[r2SCAN+rVV10] amorphous SiO2 surface with 4.1 OH groups per nm², band of the umbrella of CH3 bonded to N (2 modes per cell) at the reacting site after the step O-H* + SiMe3(NMe2) → O-SiMe2(NMe2)* + CH4, in-plane cell area of 1.5 nm² (remark: such values missed their lab check in r2SCAN+rVV10; one small patch, and a learned potential made the glass; noisy force constants; the product may have lower forms): harmonic wavenumber of the band's lowest mode = 1428 cm-1, harmonic wavenumber of the band's highest mode = 1458 cm-1
[r2SCAN+rVV10] OH-terminated Si(111) (one OH per surface Si atom), band of the bend of OH bonded to Si (mixed with the motion of the slab's own bonds; 9 modes per cell), in-plane cell area of 1.2 nm² (remark: an idealized termination): harmonic wavenumber of the band's lowest mode = 905 cm-1, harmonic wavenumber of the band's highest mode = 943 cm-1
[r2SCAN+rVV10] β-Si3N4(0001) with 6.0 NH2 and 6.0 NH per nm², band of the C-H stretch of CH2 bonded to C and N (the lower in wavenumber of 2 such; 4 modes per cell) at the reacting site after the step N-H* + Hf(NEtMe)4 → N-Hf(NEtMe)3* + HNEtMe, 1.5 nm² cell (remark: such values missed their lab check in r2SCAN+rVV10; the product may have lower forms): harmonic wavenumber of the band's lowest mode = 2861 cm-1, harmonic wavenumber of the band's highest mode = 2907 cm-1